DFT results

When an O atom (neighbours Ga at 1.84 Å (which has 4 O), Zn at 1.91 Å (4 O), Zn at 2.24 Å (4 O), In at 2.27 Å (5 O)) in amorphous InGaZnO4 (defect-free, quenched sample 2, 1 eV broadening, energy scale calibrated to ZnO's measured peak) is calculated with r²SCAN with half a core hole (remark: not checked against measurements; a learned potential made the glass), the maximum cross-section σ_max of the 1st of 4 O K-edge absorption peaks is 0.94 Mb, the O K-edge absorption cross section at the 2nd of 4 peaks is 1.18 Mb, the O K-edge XANES peak cross-section (peak 3 of 4) is 1.12 Mb and the photoabsorption cross-section σ at O K-edge peak 4 of 4 is 0.44 Mb.